Be on Hf's site in monoclinic HfO2 (P21/c) (net spin 1 μB at charge -1 and 0 μB at charge -2) was studied in DD-r2SCAN (remark: it has rearranged away from the named sites; one charge is never the lowest (negative U)), where its (-/2-) thermodynamic transition level above the valence band edge equals 1.43 eV and its (-/2-) thermodynamic transition level below the conduction band edge equals 5.15 eV.
P on O's site in HfZrO4 (P21) (an ordered alloy, on the 2a site with 2 Zr + 1 Hf + 1 O neighbours at a mean 2.21 Å) was studied in G0W0 from r2SCAN + r2SCAN relaxation energies (remark: an unsure finite-size correction; the host's gap may be too narrow; not converged with the cell's size; not checked against measurements), where its (5+/3+) thermodynamic transition level above the valence band edge equals 2.61 eV.
an extra calcium atom in fluorosilicate glass (SiOF) with F content of 7% (lowest-energy site per supercell, averaged over supercells) was studied in r2SCAN+rVV10 on r2SCAN geometries (remark: not checked against measurements; the glass is a bond-switching model), where its (2+/0) thermodynamic transition level above the valence band edge equals 3.98 eV.
Within DD-RSH-CAM, a Cu interstitial in cubic Y₂O₃ (remark: a lower state may be missing; the carriers may be the host's own; less sure for a partly filled d or f shell; a charge may not be stable; the host's gap may be too wide; this method missed its lab check) is found to have a (3+/2+) thermodynamic transition level above the valence band edge of 0.88 eV and a (3+/2+) thermodynamic transition level below the conduction band edge of 6.20 eV.
Hf adatom on free-standing monolayer 2H-MoTe₂ was studied in r2SCAN+rVV10 + spin-orbit coupling (remark: the same atoms are lower as another defect; such values missed their lab check), where its (+/0) thermodynamic transition level above the valence band edge equals 0.61 eV, its (+/0) thermodynamic transition level below the conduction band edge equals 0.43 eV, its (+1/0) charge transition level relative to the vacuum level equals -4.33 eV, its (0/-) thermodynamic transition level above the valence band edge equals 1.23 eV, its (0/-) thermodynamic transition level below the conduction band edge equals -0.20 eV and its (0/-1) charge transition level relative to the vacuum level equals -3.71 eV.
In_W point defect in suspended monolayer 2H-WS₂ was studied in rev-vdW-DF2 (remark: such values missed their lab check), where its (-/2-) thermodynamic transition level above the valence band edge equals 1.99 eV, its (-/2-) thermodynamic transition level below the conduction band edge equals -0.12 eV and its (-1/-2) charge transition level relative to the vacuum level equals -3.94 eV.
Within r2SCAN with HSE06 band edges, As on O's site in tetragonal PbTiO3 (P4mm) (on the 1b site with 1 Ti neighbours at a mean 1.76 Å) (remark: a charge may not be stable; the host's gap is unsure; this method missed its lab check) is found to have a (+/0) thermodynamic transition level above the valence band edge of 1.49 eV, a (+/0) thermodynamic transition level below the conduction band edge of 1.56 eV, a (0/-) thermodynamic transition level above the valence band edge of 1.50 eV and a (0/-) thermodynamic transition level below the conduction band edge of 1.56 eV.
Rh on Al's site in α-Al2O3 (R-3c) (in its lowest form at each charge) was studied in r2SCAN meta-GGA (remark: not checked against measurements), where its (0/-) thermodynamic transition level above the valence band edge equals 4.66 eV, its pressure coefficient of ε(0/-1) − E_V equals 24 meV/GPa and its pressure dependence of the (0/-1) level depth below E_C, d(E_C − E_T)/dP equals 26 meV/GPa.
Within r2SCAN meta-GGA, substitutional Pt neighboring substitutional Zn in diamond cubic Si (Fd-3m) (spin state with total moment 0 μB for defect charge 0 and 1 μB for defect charge -1) (remark: this method missed its lab check) is found to have a (0/-) thermodynamic transition level above the valence band edge of 0.74 eV and a (0/-) thermodynamic transition level below the conduction band edge of 0.04 eV.
A vacancy of Si in HfSiO4 (I41/amd) (net spin 1 μB at charge -1 and 2 μB at charge -2, in a metastable form at charge -2) was studied in HISS (remark: one charge is never the lowest (negative U); this method missed its lab check), where its (-/2-) thermodynamic transition level above the valence band edge equals 6.88 eV and its (-/2-) thermodynamic transition level below the conduction band edge equals 1.33 eV.
Substitutional As on the Cd site in zinc-blende CdS was studied in r2SCAN with HSE06 band edges (remark: a charge may not be stable; an unsure finite-size correction), where its (3+/2+) thermodynamic transition level above the valence band edge equals 0.19 eV and its (3+/2+) thermodynamic transition level below the conduction band edge equals 1.91 eV.
Within DD-r2SCAN, Sb on La's site in hexagonal La2O3 (P-3m1) (in its lowest form at each charge) (remark: not checked against measurements) is found to have a (2+/0) thermodynamic transition level above the valence band edge of 2.94 eV, a pressure coefficient of ε(+2/0) − E_V of -4 meV/GPa and a pressure dependence of the (+2/0) level depth below E_C, d(E_C − E_T)/dP of 7 meV/GPa.